{"compound": "CsAuTe", "space_group": "No. 51", "system": "-2.4% biaxial strain parallel to (001)", "method": "DFT (PBEsol)", "lowest zone-centre optic mode frequency (negative when imaginary) [cm⁻¹]": 37.33}
{"compound": "Ga2AsSb", "space_group": "No. 31", "method": "PET-OMat-S (machine-learned potential)", "lowest zone-centre optic mode frequency (negative when imaginary) [cm⁻¹]": 51.56}
{"compound": "MoSi2-type Cr2Al", "system": "+2% uniaxial deformation along [110]", "method": "CHGNet 0.3.0 (machine-learned potential)", "lowest zone-centre optic mode frequency (negative when imaginary) [cm⁻¹]": 189.3}
{"compound": "alpha-Al2S3", "system": "-1% biaxial strain parallel to (0001)", "method": "DFT (PBE)", "lowest zone-centre optic mode frequency (negative when imaginary) [cm⁻¹]": 55.81, "average high-frequency dielectric constant": 4.963}
{"compound": "Na4PNBr2", "space_group": "P3m1", "method": "PET-MAD-S 1.6 (machine-learned potential)", "lowest zone-centre optic mode frequency (negative when imaginary) [cm⁻¹]": 44.51}
{"compound": "cubic Laves phase ScAl2", "system": "under an applied pressure of 10 GPa", "method": "DFT (PBEsol)", "lowest zone-centre optic mode frequency (negative when imaginary) [cm⁻¹]": 175.9}
{"compound": "Ba2SbTaO6", "space_group": "R-3", "method": "DFT (PBE)", "lowest zone-centre optic mode frequency (negative when imaginary) [cm⁻¹]": -36.51}
{"compound": "TiMo3N4", "space_group": "P-6m2", "method": "MACE-MPA-0 (machine-learned potential)", "lowest zone-centre optic mode frequency (negative when imaginary) [cm⁻¹]": 93.58}